First-principles data

compound  space group  case  functional  remark  result
Zn<sub>3</sub>Hg<sub>2</sub>STe<sub>4</sub>  #160  -  DFT (PBEsol)  -  formation energy -0.28 eV/atom
MgHgSe2  C2/c  -  DFT-LDA  -  volume 22.3 Å³/atom
Y2Si2O7  P21/m  -  r²SCANh  -  calculated smallest direct gap 6.956 eV
Sc<sub>2</sub>Si<sub>4</sub>O<sub>11</sub>  #2  -  MGGAC  doubtful  hole mass (harmonic mean over directions) 5.861 m_e
Fe-langasite Ba<sub>3</sub>Fe<sub>3</sub>Si<sub>2</sub>TaO<sub>14</sub>  -  120-degree spin ordering  LC-ωPBE  -  calculated band gap 9.71 eV
ScSiSe<sub>3</sub>  #36  -  r²SCAN+rVV10  -  volume 23.2 Å³/atom
Ti<sub>5</sub>Co  #123  -  PET-OMat-S (machine-learned potential)  -  elastic constant C44 58.96 GPa; Poisson's ratio (Hill average) 0.329; longitudinal speed of sound in a polycrystal 5.805 km/s; transverse speed of sound in a polycrystal 2.930 km/s; elastic Debye temperature 389.6 K
Ba<sub>3</sub>ZnSe<sub>4</sub>  #167  -  MS-B86bl  -  onset of strong absorption (10 per μm) 3.355 eV; reflectance at 589 nm 18.81 %; refractive index at 589 nm 2.532; extinction coefficient at 589 nm 0.000; refractive index at 193 nm 1.933; extinction coefficient at 193 nm 2.024
SnWO<sub>5</sub>  #5  -  r2SCAN meta-GGA  -  hole mass (harmonic mean over directions) 3.120 m_e
Na2La2BiCl5  I4/mmm  -  PET-OMat-S+D3(BJ) (machine-learned potential)  without LO-TO splitting  highest zone-center phonon frequency 257 cm-1
ScTi<sub>2</sub>Fe<sub>3</sub>  #123  -  PBEsol+SOC  -  density of states within about 0.2 eV of the Fermi level 0.733 states/eV per atom
BN  Fmm2  -  TASK  -  hole mass (harmonic mean over directions) 0.930 m_e
Cs<sub>2</sub>CdF<sub>4</sub>  #139  -  DFT (PBEsol)  -  bulk modulus 37 GPa
RuGaCl<sub>6</sub>  #148  +1.5% equibiaxial strain in (0001)  CHGNet 0.3.0 (machine-learned potential)  -  volume 22.8 Å³/atom
PtLi<sub>7</sub>  #225  -  LDA (VWN)  doubtful: the k-mesh, or the interpolation on it, may be too coarse  density of states within about 0.2 eV of the Fermi level 0.356 states/eV per atom
Mg3HgZnS5  R3m  -  mBEEF  -  mean electron effective mass 0.27 m_e